Co(C3H4N2)(H2O)5²⁺ (aq), octahedral, quartet, ligand bound by 1 ring N, protonated at ring N; ligand, in any protonation state: imidazole by ωB97M-V/SMD//B3LYP-D4 with no outer waters -> intrinsic atomic orbital (IAO) charge of the Co atom 1.42 e, intrinsic atomic orbital charge on the imidazole ligand 0.14 e, average IAO charge per water ligand 0.09 e, charge of the most positive hydrogen atom in the intrinsic atomic orbital basis 0.434 e, Co atomic spin density 2.79
tetrakis(dimethylamido)hafnium(IV) on the bare (111) face of iridium, molecular adsorbate, areal density 0.98 nm⁻² by vdW-DF2 -> shortest bond from adsorbate Hf to surface Ir 2.99 Å
Heusler Rh2CuSn in Fm-3m by PBEsol (remark: not checked against measurements) -> electron-phonon coupling parameter 0.0983, λ_tr 0.107, Allen-Dynes logarithmic average phonon frequency 12.9 meV
gaseous ZrOCl2, name: dichlorooxozirconium by ωB97X-D3(BJ) -> Zr–O interatomic distance 1.720 Å, central atom–ligand distance d(Zr–Cl) 2.378 Å, angle subtended at Zr by two Cl atoms 127 deg, Cl-Zr-O bond angle 115 deg
RhCl(PF3)2 on the mixed aluminum/rhodium-terminated RhAl (110) surface by detailed balance with unit sticking on RPBE//rev-vdW-DF2 (remark: the same calculation in rev-vdW-DF2 missed its lab check on binding energies; some starts fell apart, so it may be short-lived) -> common logarithm of the desorption rate coefficient k_des in s⁻¹ at 200 °C 1.8, common logarithm of the desorption rate coefficient k_des in s⁻¹ at 300 °C 4.5, common logarithm of the desorption rate coefficient k_des in s⁻¹ at 400 °C 6.4
P42/nmc-phase Hf0.5Zr0.5O2 with 3.12% Gd and 3.12% Ga cation substitution, compensated by vacancies on 1.56% of the O sites, zero external stress, random alloy modelled by one Hf15Zr15GdGaO63 SQS by PBEsol (remark: the same calculation in r2SCAN+rVV10 missed its lab check; the tetragonal cell is distorted, and is tetragonal only on average) -> orientationally averaged static dielectric constant, clamped cell 51.2, ε_min^S (static, smallest principal value) 20.3, ε_2^S (static, ε_1^S ≤ ε_2^S ≤ ε_3^S, principal values) 46.8, largest eigenvalue of the static dielectric tensor at fixed strain 86.4
Σ13 (510)[001] symmetric tilt grain boundary in CsCl-type RuAl by r²SCAN -> shortest aluminum-aluminum distance 2.63 Å, shortest Al–Ru interatomic distance 2.48 Å, shortest ruthenium-ruthenium distance 2.33 Å
amorphous In-Ga-Zn oxide (In:Ga:Zn = 1:1:4), O atom (bonded to 1 In and 3 Zn; 2.86 Å from the defect) at interstitial H (charge -1; as H on metal; nearest metals Zn at 1.7 Å, Zn at 1.8 Å, Zn at 2.2 Å, Zn at 2.7 Å and Zn at 2.9 Å) by r²SCAN (remark: not checked against measurements; a learned potential made the glass; usually not the lowest form at this charge; without the cell's charged background, about 0.2 eV higher per unit of positive charge; with the core hole its sign may differ) -> initial-state O 1s binding energy relative to the average for oxygen in the defect-free film -0.32 eV, change in the atom's initial-state O 1s binding energy on introducing the defect -0.12 eV